transition-state theory on r2SCAN-D4//PBE0-D3(BJ) run on gas-phase reaction Sn(NMe2)2 → SnH(NMe2) + MeN=CH2 (remark: not checked against measurements; the saddle lies below the separated products) finished: log10 of the high-pressure-limit rate constant in s⁻¹ at 200 °C = -1.1, log10 of the high-pressure-limit rate constant in s⁻¹ at 300 °C = 1.4, log10 of the high-pressure-limit rate constant in s⁻¹ at 400 °C = 3.3
transition-state theory on ωB97M-V//PBE0-D3(BJ) run on gas-phase reaction InH2Cl → InH + HCl (remark: not checked against measurements) finished: log10 of the high-pressure-limit rate constant in s⁻¹ at 200 °C = -7.9, log10 of the high-pressure-limit rate constant in s⁻¹ at 300 °C = -4.2, log10 of the high-pressure-limit rate constant in s⁻¹ at 400 °C = -1.5
transition-state theory on ωB97M-V//PBE0-D3(BJ) run on gas-phase reaction La(NEt2)3 → LaH(NEt2)2 + EtN=CHMe (remark: not checked against measurements; the saddle lies below the separated products) finished: log10 of the high-pressure-limit rate constant in s⁻¹ at 200 °C = 1.2, log10 of the high-pressure-limit rate constant in s⁻¹ at 300 °C = 4.6, log10 of the high-pressure-limit rate constant in s⁻¹ at 400 °C = 6.5
transition-state theory on CCSD(T)//PBE0-D3(BJ) run on gas-phase reaction In(OEt)3 → InH(OEt)2 + MeCHO (remark: not checked against measurements) finished: log10 of the high-pressure-limit rate constant in s⁻¹ at 200 °C = -1.5, log10 of the high-pressure-limit rate constant in s⁻¹ at 300 °C = 1.1, log10 of the high-pressure-limit rate constant in s⁻¹ at 400 °C = 3.0
transition-state theory on PBE0-D3(BJ) run on gas-phase reaction Sb(NEt2)3 → SbH(NEt2)2 + EtN=CHMe (remark: not checked against measurements) finished: log10 of the high-pressure-limit rate constant in s⁻¹ at 200 °C = -13.9, log10 of the high-pressure-limit rate constant in s⁻¹ at 300 °C = -9.1, log10 of the high-pressure-limit rate constant in s⁻¹ at 400 °C = -5.7
transition-state theory on ωB97M(2)//PBE0-D3(BJ) run on gas-phase reaction PH2I → PH + HI (remark: not checked against measurements; the products need a change of spin) finished: log10 of the high-pressure-limit rate constant in s⁻¹ at 200 °C = -16.1, log10 of the high-pressure-limit rate constant in s⁻¹ at 300 °C = -10.6, log10 of the high-pressure-limit rate constant in s⁻¹ at 400 °C = -6.7
transition-state theory on r2SCAN-D4//PBE0-D3(BJ) run on gas-phase reaction Si(iBu)4 → SiH(iBu)3 + Me2C=CH2 (remark: not checked against measurements) finished: log10 of the high-pressure-limit rate constant in s⁻¹ at 200 °C = -21.2, log10 of the high-pressure-limit rate constant in s⁻¹ at 300 °C = -15.0, log10 of the high-pressure-limit rate constant in s⁻¹ at 400 °C = -10.6
transition-state theory on ωB97M(2)//PBE0-D3(BJ) run on gas-phase reaction Zr(NMe2)(OMe)3 → ZrH(OMe)3 + MeN=CH2 (remark: not checked against measurements; the saddle lies below the separated products) finished: log10 of the high-pressure-limit rate constant in s⁻¹ at 200 °C = -6.7, log10 of the high-pressure-limit rate constant in s⁻¹ at 300 °C = -3.3, log10 of the high-pressure-limit rate constant in s⁻¹ at 400 °C = -0.9
transition-state theory on ωB97M-V//PBE0-D3(BJ) run on gas-phase reaction PH2(OMe) → PH3 + HCHO (remark: not checked against measurements) finished: log10 of the high-pressure-limit rate constant in s⁻¹ at 200 °C = -22.5, log10 of the high-pressure-limit rate constant in s⁻¹ at 300 °C = -16.3, log10 of the high-pressure-limit rate constant in s⁻¹ at 400 °C = -11.9
transition-state theory on r2SCAN-D4//PBE0-D3(BJ) run on gas-phase reaction SnMe3(iPr) → SnHMe3 + propene (remark: not checked against measurements) finished: log10 of the high-pressure-limit rate constant in s⁻¹ at 200 °C = -20.6, log10 of the high-pressure-limit rate constant in s⁻¹ at 300 °C = -14.6, log10 of the high-pressure-limit rate constant in s⁻¹ at 400 °C = -10.4
transition-state theory on r2SCAN-D4//PBE0-D3(BJ) run on gas-phase reaction Ge(NEt2)2 → GeH(NEt2) + EtN=CHMe (remark: not checked against measurements) finished: log10 of the high-pressure-limit rate constant in s⁻¹ at 200 °C = 0.1, log10 of the high-pressure-limit rate constant in s⁻¹ at 300 °C = 2.5, log10 of the high-pressure-limit rate constant in s⁻¹ at 400 °C = 4.2
transition-state theory on ωB97M-V//PBE0-D3(BJ) run on the gas-phase reaction InMe2(NHiPr) → InMe2(NH2) + propene (remark: not checked against measurements) finished: log10 of the high-pressure-limit rate constant in s⁻¹ at 200 °C = -16.8, log10 of the high-pressure-limit rate constant in s⁻¹ at 300 °C = -11.5, log10 of the high-pressure-limit rate constant in s⁻¹ at 400 °C = -7.7
transition-state theory on CCSD(T)//PBE0-D3(BJ) run on gas-phase reaction Ga(NEt2) → GaH + EtN=CHMe (remark: not checked against measurements; the saddle lies below the separated products) finished: log10 of the high-pressure-limit rate constant in s⁻¹ at 200 °C = -1.1, log10 of the high-pressure-limit rate constant in s⁻¹ at 300 °C = 1.6, log10 of the high-pressure-limit rate constant in s⁻¹ at 400 °C = 3.5
transition-state theory on ωB97M(2)//ωB97M-V run on gas-phase reaction Zr(OMe)3(OEt) → ZrH(OMe)3 + MeCHO (remark: not checked against measurements; the saddle lies below the separated products) finished: log10 of the high-pressure-limit rate constant in s⁻¹ at 200 °C = -9.9, log10 of the high-pressure-limit rate constant in s⁻¹ at 300 °C = -5.8, log10 of the high-pressure-limit rate constant in s⁻¹ at 400 °C = -2.9
transition-state theory on ωB97M-V//PBE0-D3(BJ) run on gas-phase reaction SnMe3(NiPr2) → SnMe3(NHiPr) + propene (remark: not checked against measurements) finished: log10 of the high-pressure-limit rate constant in s⁻¹ at 200 °C = -15.1, log10 of the high-pressure-limit rate constant in s⁻¹ at 300 °C = -10.1, log10 of the high-pressure-limit rate constant in s⁻¹ at 400 °C = -6.6
transition-state theory on ωB97M-V//PBE0-D3(BJ) run on gas-phase reaction Zr(NMe2)3(O2CH) → ZrH(NMe2)3 + CO2 (remark: not checked against measurements; the saddle lies below the separated products) finished: log10 of the high-pressure-limit rate constant in s⁻¹ at 200 °C = -7.1, log10 of the high-pressure-limit rate constant in s⁻¹ at 300 °C = -3.5, log10 of the high-pressure-limit rate constant in s⁻¹ at 400 °C = -1.0